When V$_\text{Gd}^{0}$ in NaCl-type GdS (supercell size: 32 atoms) is calculated with DFT (PBEsol) (remark: not the ground state), the mean outward shift of the defect site's first shell of neighbours is -0.011 Å and the largest shift of a host atom is 0.011 Å.
We ran DFT (PBEsol) on the (11-20) face of ordered Ga$_{0.4}$Al$_{0.6}$P$_{0.2}$Sb$_{0.8}$ in R3m (film thickness 4.2 Å) and found that its ionization energy is 5.1 eV.
When MAX-phase Ti$_{2}$AlN is calculated with r2SCAN meta-GGA, the density of states within about 0.4 eV of the Fermi level is 0.427 states/eV per atom.
We ran r2SCAN+rVV10 on Cd$_\text{Ga}$ (site 3 of 5) in Ga$_{5}$AlAs$_{4}$Sb$_{2}$ in P1 (sublattice concentration 1/10) (remark: doubtful: it includes the strain energy of another functional's geometry) and found that its substitution energy is 1.1 eV.
We ran DFT-LDA on the (010) face of WTiO$_{4}$ in Cmmm (film thickness 3.5 Å) and found that its work function is 5.1 eV.
When zincite (ZnO) is calculated with DFT (PBEsol), the calculated smallest direct gap is 0.704 eV. As measured, it has a band gap of 3.37 eV (wurtzite, bulk).
We ran PBE+D3 on a free-standing 2D crystal of alpha-MgCl$_{2}$ (3 layers thick) and found that its cleavage energy is 0.2 J/m2.
When the (010) surface of Fe2SbAsS2 in Pc (11.6 Å film) is calculated with MACE-MPA-0 (machine-learned potential), the surface energy is 0.8 J/m2.
When the (001) surface of Ni2Cu3 in Immm (12.7 Å film) is calculated with EAM (force field), the surface energy is 2.9 J/m2.
When Ni$_{6}$GeAl in P4/mmm is calculated with DFT (PBE), the lattice constant a is 3.572 Å, the lattice constant c is 7.149 Å, the density is 8.222 g/cm³, the mean distance to the nearest neighbour is 2.526 Å and the mean distance from Al to its 12 nearest neighbours is 2.527 Å.
We ran DFT-LDA on a (010) thin film of ordered Sr$_{0.5}$Ca$_{0.5}$H$_{2}$ (ca. 14 Å thick, in the ordered crystal's own setting) and found that its ionization energy is 4.1 eV.
When the (110) face of InPb$_{4}$Te$_{5}$ in I4/mmm (film thickness 9.6 Å) is calculated with r2SCAN meta-GGA, the work function is 4.3 eV.
We ran PBE+D3(BJ) on SrCu2O3 in Pmmn and found that its density of states within about 0.4 eV of the Fermi level is 0.312 states/eV per atom.
When Ta$_{2}$WSi$_{6}$ in C222 is calculated with PET-OMAD-S (machine-learned potential), the bulk modulus is 190 GPa.
When the (100) face of YSc$_{5}$N$_{6}$ in C2/m (film thickness 20.6 Å) is calculated with r2SCAN meta-GGA, the calculated band gap is 0.2 eV.
We ran r2SCAN meta-GGA on Te$_\text{P}$ (site 1 of 2) in ordered InP$_{0.75}$As$_{0.25}$ in I-42m (sublattice concentration 1/12) and found that its lattice constant a is 6.015 Å, its lattice constant c is 12.03 Å, its mean distance from the doped site to its 4 nearest neighbours is 2.871 Å and its change in volume per atom is 3.109 %.
When GaS in R-3m is calculated with PBE+D4, the mean electron effective mass is 0.19 m_e.
We ran DFT (PBE) on a neutral K vacancy in rock-salt KCl in Fm-3m (32-atom cell) (remark: doubtful) and found that its net spin moment of the cell is 0.997 μB.
When ordered Ga$_{0.5}$Al$_{0.5}$P$_{0.5}$Sb$_{0.5}$ in R3m is calculated with PET-MAD-S 1.6 (machine-learned potential) (remark: without LO-TO splitting), the highest zone-center phonon frequency is 380 cm-1.
We ran PET-MAD-S 1.6 (machine-learned potential) on ordered Cd$_{0.5}$Hg$_{0.5}$Se$_{0.5}$Te$_{0.5}$ in P3m1 and found that its volume is 32 Å³/atom.
We ran DFT (PBEsol) on a neutral Se vacancy (site 3 of 4) in MnBi2Se4 in P-1 (28-atom cell) (remark: not the ground state) and found that its net spin moment of the cell is 20 μB and its largest spin moment on one atom is 4.094 μB.
We ran DFT (PBE) on the (110) face of FeNiZnSn in P4mm (film thickness 4.3 Å) and found that its net magnetic moment is 0.6 μB/atom.
When the (010) face of ordered Zr$_{0.5}$Ti$_{0.5}$O$_{2}$ in Pc (film thickness 14.9 Å) is calculated with DFT (PBEsol), the ionization energy is 7.2 eV.
We ran PET-OMat-S+D3(BJ) (machine-learned potential) on Ag$_\text{Na}$ in ordered Rb$_{0.5}$Na$_{0.5}$HO in Pm (sublattice concentration 1/6) and found that its substitution energy is 2.0 eV.
We ran DFT (PBE) on the (0001) surface of C40 TaSi2 in P6222 (4.4 Å film) and found that its surface energy is 2.1 J/m2.
When a neutral N vacancy (site 2 of 4) in Ta3Nb5N8 in Pm (32-atom cell) is calculated with DFT (PBEsol), the density of states within about 0.4 eV of the Fermi level is 0.278 states/eV per atom.
We ran r2SCAN meta-GGA on Al$_\text{Sb}^{0}$ in Al$_{3}$PAsSb in P3m1 (pure-element reservoirs, 24-atom supercell) (remark: doubtful) and found that its formation energy is 2.0 eV.
We ran DFT (PBE) on Cr2GaC MAX phase in P63/mmc and found that its density of states within about 0.2 eV of the Fermi level is 0.799 states/eV per atom.
We ran DFT (PBE) on the (100) face of LaNi$_{2}$As$_{2}$ in P4/nmm (film thickness 4.3 Å) and found that its surface energy is 0.8 J/m2.
We ran DFT (PBEsol) on Zr$_\text{Ta}$ in TaNbO$_{5}$ in P2/m (sublattice concentration 1/4) and found that its substitution energy is 0.8 eV.
We ran DFT-LDA on the (110) face of RbBr in Pm-3m (film thickness 5.6 Å) and found that its electron affinity is 1.8 eV.
We ran DFT (PBEsol) on As$_\text{Si}$ in Cr$_{3}$Si in Pm-3n (As doping level: 12.5%) and found that its density of states within about 0.4 eV of the Fermi level is 0.694 states/eV per atom.